Simulation summary

Si, C–C defect pair (Cᵢ–Cᵢ), charge -1, spin 1/2, about Cs symmetry, nucleus: Si with 4 Si at 2.31 to 2.36 Å, 3.35 Å from the atom with the most spin, mean of 2 alike by DD-PBE0 on HSE06 geometries (remark: the isotropic part lacks core polarization) => ²⁹Si isotropic hyperfine coupling constant -58.3 MHz, axial spin-dipolar term b of the ²⁹Si A-tensor (A∥ = a_iso + 2b) -4.68 MHz